Within RPBE ΔSCF on r²SCAN+rVV10 geometries, a surface Cu atom (bonded to 9 Cu, and to O of the adsorbate; 0.1 Å above the adsorbate-free surface's top heavy atom; one of 2 alike) beside intact adsorbed Si(OMe)4 on bare Cu(111) (coverage 1.14 per nm²) (remark: its lab check passed, but had no case like this) is found to have a binding energy of the Cu 2p3/2 photoemission line (zero at the Fermi level, calibrated using one measured line) of 932.46 eV and a Cu 2p3/2 binding energy shift relative to the substrate peak of -0.35 eV.